Simulation summary

R-3m Bi(0001) on Pm-3m KZnF3(110) was studied in r²SCAN+rVV10 with HSE06 band edges (remark: this method failed a lab check: a barrier's change between two metals on one substrate), where its E_c − E_F at the interface equals 1.49 eV and its E_F − E_v at the interface equals 4.89 eV.